At the optB86b-vdW on r2SCAN geometries level, a germanium dopant on an iridium site (GeIr) in tetragonal IrO2 (P42/mnm, no. 136) (remark: not checked against measurements) shows a solution energy of Ge relative to bulk Ge and bulk Ir of -2.13 eV. At the ωB97X-D3(BJ) level, the homogeneous gas reaction in which WH(O)F3 and SiH4 swap ligands to yield WH2(O)F2 and SiH3F shows a ΔS of reaction at 1 bar and 298 K of 18.0 J/(mol K) and a zero-point energy difference (products minus reactants) of 3.9 kJ/mol. At the r2SCAN+rVV10 level, the band of the Si-O stretch of OH bonded to Si (mixed with the Si-O stretch of O bonded to Ru and Si; the higher in wavenumber of 2 such; one mode per cell) at the reacting site before the step O-H* + O-Ru(EtCp)* → (O)2Ru* + EtCpH (earlier: Ru(EtCp)(dmpd) binds at O-H and loses dmpd as Hdmpd; dmpd = 2,4-dimethylpentadienyl) on amorphous SiO2 surface with 4.1 OH groups per nm² (1.5 nm² cell) (remark: such values missed their lab check in r2SCAN+rVV10; one small patch, and a learned potential made the glass) shows a vibrational frequency in the harmonic approximation of 1065 cm-1 and a harmonic band position after H → D exchange of 1061 cm-1. According to r2SCAN-D4/SMD//B3LYP-D4, the cleavage of the Si–N bond of the silicon nitride cluster model Si(OH)3-NH2 by HF in aqueous solution (no further explicit waters, etchant at 1 mol/L, associative path) (remark: this method missed its lab check; ωB97M-V's Si-N barriers are far below those from measured etch rates) has a maximum Gibbs energy rise from the reactants or any minimum to a later transition state at 25 °C of 21.0 kJ/mol and a log10 of the Eyring rate constant per bond (s⁻¹) at 25 °C and 1 M etchant of 9.1.